1. (101) surface of α-cristobalite SiO2 with 4.9 Q³ silanols/nm², band of the scissor of CH2 bonded to C and N (mixed with the antisymmetric deformation of CH3 bonded to C; 5 modes per cell) at the reacting site after the step O-H* + Hf(NEt2)4 → O-Hf(NEt2)3* + HNEt2, 1.6 nm² supercell: rev-vdW-DF2 (remark: such values missed their lab check in r2SCAN+rVV10; the product may have lower forms) intensity-weighted band center in the harmonic approximation 1445 1/cm